| formula | space group | system | functional | remark | result |
|---|---|---|---|---|---|
| NbBi2CaO6 | R3, #146 | - | SCAN | doubtful: it includes the strain energy of another functional's geometry | energy of formation -2.13 eV per atom |
| Cd2SrAs2 | P-3m1, #164 | -0.8% uniaxial strain along [0001] | r²SCAN | - | mean transverse strain 0.170 % |
| C2H2N2S2 | Pbca, #61 | - | rVV10 | without LO-TO splitting | top optical phonon 3103 cm⁻¹ |
| A15 AuNb3 | - | - | LDA | - | density of states within about 0.2 eV of the Fermi level 1.395 states/eV per atom |